DFT results

3-layer stack of α-In2Se3-type In2S3 (fourfold side up) in AcBbA BaCcB CbAaC stacking, site letters run upward through the stack, cations lowercase and anions uppercase
functional: r²SCAN+rVV10
remark: not checked against measurements; rough, as the gap is nearly or fully closed
CBM weight on layer 2 from the bottom: 0.00 %
CBM weight on layer 3 from the bottom: 0.00 %